Simulation summary

## amorphous In-Ga-Zn oxide (In:Ga:Zn = 2:3:1), O atom (bonded to 1 In and 2 Ga; 3.22 Å from the defect) at an O vacancy (charge +2; the missing O was bonded to 2 In and 2 Ga; nearest metals Ga at 2.1 Å, In at 2.3 Å, Ga at 2.4 Å, In at 2.7 Å and Ga at 3.3 Å)
DFT-r2SCAN results
remark: not checked against measurements; a learned potential made the glass; without the cell's charged background, about 0.2 eV higher per unit of positive charge; with the core hole its sign may differ
initial-state O 1s core-level shift (CLS) from the mean O binding energy in the defect-free film: 0.29 eV
O 1s BE shift (initial state only, same atom, defective minus pristine): 0.35 eV

## amorphous GaZnO_x (Ga/Zn = 1/1), O atom (of a hydroxyl; neighbours Ga at 1.88 Å (which has 4 O), Zn at 2.00 Å (5 O); H at 0.966 Å; 0.97 Å from the defect) at interstitial H (charge +1; as a hydroxyl; nearest metals Ga at 2.4 Å, Zn at 2.4 Å, Ga at 3.0 Å, Zn at 3.1 Å and Zn at 3.5 Å)
DFT-r2SCAN results
remark: not checked against measurements; a learned potential made the glass; without the cell's charged background, about 0.2 eV higher per unit of positive charge; with the core hole its sign may differ
initial-state O 1s core-level shift (CLS) from the mean O binding energy in the defect-free film: 1.12 eV
O 1s BE shift (initial state only, same atom, defective minus pristine): 0.99 eV

## amorphous GaZnO_x (Ga/Zn = 1/2), O atom (bonded to 1 Ga and 3 Zn; 3.04 Å from the defect) at an O vacancy (charge 0; the missing O was bonded to 1 Ga and 3 Zn; nearest metals Zn at 1.6 Å, Zn at 1.7 Å, Ga at 1.8 Å, Zn at 2.3 Å and Zn at 3.5 Å)
DFT-r2SCAN results
remark: not checked against measurements; a learned potential made the glass; with the core hole its sign may differ
initial-state O 1s core-level shift (CLS) from the mean O binding energy in the defect-free film: 0.17 eV
O 1s BE shift (initial state only, same atom, defective minus pristine): -0.02 eV

## a-InGaZnO (In:Ga:Zn = 1:4:1), O atom (bonded to 3 Ga and 1 Zn; 2.96 Å from the defect) at interstitial H (charge -1; as H on metal; nearest metals Ga at 1.7 Å, Zn at 1.8 Å, Ga at 2.8 Å, Ga at 3.0 Å and Ga at 3.1 Å)
DFT-r2SCAN results
remark: not checked against measurements; a learned potential made the glass; usually not the lowest form at this charge; without the cell's charged background, about 0.2 eV higher per unit of positive charge; with the core hole its sign may differ
initial-state O 1s core-level shift (CLS) from the mean O binding energy in the defect-free film: -0.07 eV
O 1s BE shift (initial state only, same atom, defective minus pristine): 0.01 eV

## amorphous In-Ga-Zn oxide (In:Ga:Zn = 4:1:1), O atom (neighbours Ga at 1.86 Å (which has 4 O), Zn at 1.96 Å (4 O), In at 2.07 Å (5 O)), defect-free, quenched sample 7
DFT-r2SCAN results
remark: not checked against measurements; a learned potential made the glass
initial-state O 1s core-level shift (CLS) from the mean O binding energy in the defect-free film: 0.17 eV

## amorphous GaZnO_x (Ga/Zn = 5/1), O atom (bonded to 3 Ga; 3.97 Å from the defect) at two interstitial H from a split H2 (charge 0; as one H on metal and a hydroxyl; the metals nearest to either H are Ga at 1.6 Å, Ga at 2.4 Å, Ga at 2.5 Å, Zn at 2.8 Å and Ga at 3.0 Å)
DFT-r2SCAN results
remark: not checked against measurements; a learned potential made the glass; with the core hole its sign may differ
initial-state O 1s core-level shift (CLS) from the mean O binding energy in the defect-free film: -0.06 eV
O 1s BE shift (initial state only, same atom, defective minus pristine): -0.07 eV

## a-InGaZnO (In:Ga:Zn = 3:2:1), O atom (bonded to 3 In and 1 Zn; 2.88 Å from the defect) at an O vacancy holding two H (charge +2; as one H on metal and a hydroxyl; the missing O was bonded to 2 In, 1 Ga and 1 Zn; nearest metals Zn at 1.8 Å, Ga at 1.9 Å, In at 2.8 Å, In at 2.8 Å and In at 3.2 Å)
DFT-r2SCAN results
remark: not checked against measurements; a learned potential made the glass; without the cell's charged background, about 0.2 eV higher per unit of positive charge; with the core hole its sign may differ
initial-state O 1s core-level shift (CLS) from the mean O binding energy in the defect-free film: 0.68 eV
O 1s BE shift (initial state only, same atom, defective minus pristine): 0.27 eV

## a-InGaZnO (In:Ga:Zn = 1:1:4), O atom (bonded to 1 Ga and 3 Zn; 2.87 Å from the defect) at an O vacancy (charge 0; the missing O was bonded to 2 Ga and 2 Zn; nearest metals Ga at 1.5 Å, Ga at 1.6 Å, Zn at 2.5 Å, Zn at 2.8 Å and Zn at 3.3 Å)
DFT-r2SCAN results
remark: not checked against measurements; a learned potential made the glass; includes a lasting rearrangement of the glass; with the core hole its sign may differ
initial-state O 1s core-level shift (CLS) from the mean O binding energy in the defect-free film: -0.03 eV
O 1s BE shift (initial state only, same atom, defective minus pristine): -0.25 eV

## a-InGaZnO (In:Ga:Zn = 2:1:2), O atom (bonded to 2 In and 1 Zn; 2.97 Å from the defect) at an O vacancy holding one H (charge +1; as H on metal; the missing O was bonded to 2 In and 1 Zn; nearest metals In at 2.0 Å, Zn at 2.1 Å, In at 2.1 Å, Zn at 2.9 Å and Ga at 3.6 Å)
DFT-r2SCAN results
remark: not checked against measurements; a learned potential made the glass; without the cell's charged background, about 0.2 eV higher per unit of positive charge; with the core hole its sign may differ
initial-state O 1s core-level shift (CLS) from the mean O binding energy in the defect-free film: -0.36 eV
O 1s BE shift (initial state only, same atom, defective minus pristine): 0.35 eV

## amorphous InZnO_x (In/Zn = 1/2), O atom (bonded to 2 In and 2 Zn; 2.42 Å from the defect) at an O vacancy holding one H (charge -1; as H on metal; the missing O was bonded to 4 Zn; nearest metals Zn at 1.7 Å, Zn at 1.7 Å, Zn at 1.9 Å, Zn at 2.3 Å and Zn at 3.2 Å)
DFT-r2SCAN results
remark: not checked against measurements; a learned potential made the glass; it may ionize in a larger cell; metals trap two of the electrons, and in HSE06 such forms are almost never as stable as charge +1; without the cell's charged background, about 0.2 eV higher per unit of positive charge; with the core hole its sign may differ
initial-state O 1s core-level shift (CLS) from the mean O binding energy in the defect-free film: 0.14 eV
O 1s BE shift (initial state only, same atom, defective minus pristine): 0.04 eV

## amorphous In-Ga-Zn oxide (In:Ga:Zn = 1:1:2), O atom (bonded to 1 In, 1 Ga and 1 Zn; 3.09 Å from the defect) at interstitial H (charge -1; as H on metal; nearest metals Zn at 1.6 Å, Ga at 1.8 Å, Zn at 2.9 Å, Ga at 3.0 Å and Ga at 3.3 Å)
DFT-r2SCAN results
remark: not checked against measurements; a learned potential made the glass; usually not the lowest form at this charge; includes a lasting rearrangement of the glass; without the cell's charged background, about 0.2 eV higher per unit of positive charge; with the core hole its sign may differ
initial-state O 1s core-level shift (CLS) from the mean O binding energy in the defect-free film: -0.03 eV
O 1s BE shift (initial state only, same atom, defective minus pristine): -0.27 eV

## amorphous InGaZnO4 of low density (5.53 g/cm³), O atom (bonded to 3 In and 1 Ga; 3.29 Å from the defect) at interstitial H (charge +1; as a hydroxyl; nearest metals In at 2.5 Å, In at 2.6 Å, Ga at 2.9 Å, In at 3.2 Å and In at 3.5 Å)
DFT-r2SCAN results
remark: not checked against measurements; a learned potential made the glass; without the cell's charged background, about 0.2 eV higher per unit of positive charge; with the core hole its sign may differ
initial-state O 1s core-level shift (CLS) from the mean O binding energy in the defect-free film: -0.14 eV
O 1s BE shift (initial state only, same atom, defective minus pristine): 0.03 eV